compound & system & method & remark & in-plane IR intensity per cell (x + y) [km/mol] \\
\hline
SiO$_{2}$(101) (α-cristobalite, 4.9 single silanols/nm²) & band of the O-H stretch of weakly hydrogen-bonded OH bonded to Si (one mode per cell) at the reacting site before the step O-Hf(C5H5)(OH)2* + H2O → O-Hf(OH)3* + CpH (earlier: HfCp(NMe2)3 binds at O-H and loses NMe2 as HNMe2, then H2O replaces the grafted group's NMe2 with OH, releasing HNMe2 (twice)), 1.6 nm² per periodic cell & DFT-PBEsol & not checked against measurements; rough, from few k-points & 530 \\